Simulation summary

According to r2SCAN, CoAgCu2Al6 [P3m1] has a density of states within about 0.2 eV of the Fermi level of 0.176 states/eV per atom, a shear modulus (Hill average) of 80.73 GPa, a Young's modulus (Hill average) of 198.5 GPa, an elastic constant C11 of 225.1 GPa, an elastic constant C12 of 80.25 GPa and an elastic constant C13 of 51.46 GPa.

At the v2-sregTM level, Sc₅PdSn₄ [P4/mmm, no. 123] shows a density of states within about 0.2 eV of the Fermi level of 0.919 states/eV per atom.

At the HSE03 level, Co2Ag3Ni3 [Amm2] shows a density of states within about 0.2 eV of the Fermi level of 0.270 states/eV per atom, a spin polarisation near the Fermi level of -19.89 % and a largest spin moment on one atom of 2.172 μB.

At the HSE06 level, K2TaAlO6 [Fm-3m] (-1.5% uniaxial strain along [001]) shows a density of states within about 0.2 eV of the Fermi level of 0.433 states/eV per atom, an energy relative to the unstrained cell of 2.190 meV/atom and a uniaxial stress, positive in tension of -4.083 GPa.

At the rVV10 level, V2ReS6 [Cm] shows a density of states within about 0.2 eV of the Fermi level of 0.467 states/eV per atom.

According to r2SCAN, Mg3Y4Ag [P4/mmm] (-1.5% biaxial strain in the (110) plane, other dimensions held) has a density of states within about 0.2 eV of the Fermi level of 0.959 states/eV per atom, an energy relative to the unstrained cell of 4.516 meV/atom and a mean in-plane stress, positive in tension of -1.887 GPa.

At the PBEsol level, Pd₂CuAl₄ [R3̄m, no. 166] shows a density of states within about 0.2 eV of the Fermi level of 0.303 states/eV per atom.

According to PBEsol, Fe₆InGe [P4/mmm, no. 123] (shear strain of +1.5% between the [110] and [001] directions) has a density of states within about 0.2 eV of the Fermi level of 0.538 states/eV per atom, a spin polarisation near the Fermi level of -62.35 %, a largest spin moment on one atom of 2.400 μB, an energy relative to the unstrained cell of 1.061 meV/atom and a shear stress of 1.829 GPa.

According to rev-vdW-DF2, Y2CuZn4Ga3 [P-4m2] (+2% biaxial strain in the (100) plane) has a density of states within about 0.2 eV of the Fermi level of 0.386 states/eV per atom.

At the r2SCAN level, NaCuPS₄ [I4̄, no. 82] (at the lattice parameters of AgCuPS₄) (remark: doubtful: a control may not isolate what it is meant to, or may not be quite as described) shows a density of states within about 0.2 eV of the Fermi level of 0.915 states/eV per atom.

According to r²SCAN-L, TaNi₇ [Fm3̄m, no. 225] (+3% strain along the [110] axis, no transverse cell relaxation) has a density of states within about 0.2 eV of the Fermi level of 1.048 states/eV per atom.

At the r2SCAN level, La5InSe4 [I4/m] shows a density of states within about 0.2 eV of the Fermi level of 0.445 states/eV per atom.

According to PBEsol+SOC, BaScCoO6 [P312] has a density of states within about 0.2 eV of the Fermi level of 0.625 states/eV per atom, a largest spin moment on one atom of 1.469 μB and a largest orbital moment on one atom, in size of 0.030 μB.

At the WC level, Cd4SSe2Te [P4/mmm] shows a density of states within about 0.2 eV of the Fermi level of 0.241 states/eV per atom.

At the MS2 level, Ta₃VC₄ [Pm3̄m, no. 221] shows a density of states within about 0.2 eV of the Fermi level of 0.436 states/eV per atom.

According to rev-vdW-DF2, GeSbTe₃ [P2₁/m, no. 11] (shear strain of +0.75% between the [010] and [100] directions) (remark: doubtful) has a density of states within about 0.2 eV of the Fermi level of 0.595 states/eV per atom.